Simulation summary

Ti5MoSe8 (P1), far pair by HSEsol → electronic density of states near the Fermi level (within about 0.4 eV) 0.385 states/eV per atom
Zn3RhCa2 (P63/mmc) by MACE-MPA-0 (machine-learned potential) → VRH shear modulus G 27.07 GPa, VRH-averaged elastic modulus E 70.05 GPa, second-order elastic constant C11 81.00 GPa, second-order elastic constant C12 37.80 GPa, second-order elastic constant C13 43.29 GPa, second-order elastic constant C33 104.8 GPa